According to HSE06, an Y-for-Hf substitution neighboring an Y-for-Hf substitution (Y(Hf)–Y(Hf)) in monoclinic HfO2 (charge -1, spin 1/2, about C1 symmetry, nucleus: O with 3 Hf at 2.05 to 2.16 Å, 2.63 Å from the atom with the most spin) (remark: a lower, rearranged state exists) has a local p-channel spin population (PAW-sphere projection) of 0.081 electrons.

At the HSE06 level, a Zn-for-Al substitution neighboring a Mg-for-Al substitution (Zn(Al)–Mg(Al)) in AlN (charge 0, spin 1, about Cs symmetry, nucleus: N with 3 Al at 1.92 to 1.93 Å and 1 Zn at 2.13 Å, 3.36 Å from the atom with the most spin) shows a local p-channel spin population (PAW-sphere projection) of 0.392 electrons.